{"formula": "VWGe4", "sg": "C2/m", "xc": "r2SCAN+SOC", "average volume per atom [Å^3/atom]": 14.8}
{"formula": "ZnHg4Se2Te3", "sg": "I-4m2", "xc": "MACE-MPA-0 (machine-learned potential)", "average volume per atom [Å^3/atom]": 33.2}
{"formula": "SrPbBr4", "sg": "C2/m", "xc": "LDA", "average volume per atom [Å^3/atom]": 33.4}
{"formula": "CsLi2F3", "sg": "I4/mmm", "xc": "PET-MAD-S 1.6 (machine-learned potential)", "average volume per atom [Å^3/atom]": 13.4}
{"formula": "Ti2Pt2GeSi", "sg": "R3m", "xc": "HSE06", "average volume per atom [Å^3/atom]": 17.0}
{"formula": "Sr4SbPBr2", "sg": "I-4m2", "case": "at 1 GPa", "xc": "PBEsol", "average volume per atom [Å^3/atom]": 31.7}
{"formula": "O3-NaCoO2", "case": "-2% (0001) biaxial strain", "xc": "LDA", "average volume per atom [Å^3/atom]": 8.7}
{"formula": "L12 ScAl3", "xc": "r2SCAN", "average volume per atom [Å^3/atom]": 17.1}